Computed values

At the rev-vdW-DF2 level, an atomic N overlayer on Rh(100) (N coverage of 5.2 atoms/nm²) (remark: this method missed its lab check on pure metals) shows a per-N average adsorption energy relative to gaseous NH₃ minus 3/2 gaseous H₂, negative if exothermic of 0.30 eV.

According to r2SCAN+rVV10 on rescaled rev-vdW-DF2 geometries, a layer of atomic N on stepped Ru(101̄5) (N coverage of 4.9 atoms/nm²) (remark: the same calculation in rev-vdW-DF2 missed its lab check on pure metals) has a per-N average adsorption energy relative to gaseous NH₃ minus 3/2 gaseous H₂, negative if exothermic of -0.06 eV.

At the BEEF-vdW on rescaled rev-vdW-DF2 geometries level, a layer of atomic N on the Si-terminated hexagonal MoSi2(10-11) surface (N coverage of 9.8 atoms/nm²) (remark: the same calculation in rev-vdW-DF2 missed its lab check on pure metals; the layer reconstructs the surface, and other reconstructions may be lower) shows a per-N average adsorption energy relative to gaseous NH₃ minus 3/2 gaseous H₂, negative if exothermic of 0.17 eV.

At the rev-vdW-DF2 level, a layer of atomic N on the Al-terminated γ-TiAl(110) surface (indices of the four-atom cell, 4.4 N atoms/nm²) (remark: this method missed its lab check on pure metals) shows a per-N average adsorption energy relative to gaseous NH₃ minus 3/2 gaseous H₂, negative if exothermic of -0.91 eV.